Simulation summary

| compound | space group | method | calculated Eg [eV] |
|---|---|---|---|
| HgCuLiSiS4 | I-4, No. 82 | DFT (r2SCAN) | 1.18 |
| Cs4BeAs2 (cesium beryllium arsenide) | R-3m, No. 166 | DFT-PBEsol | 0.93 |